DFT results

[r²SCAN, against HSE06's band edges] rhombohedral LAO in R-3c, interstitial Ni atom: donor ionization energy = 0.80 eV, depth of the defect's deepest level from the nearer band edge = 2.55 eV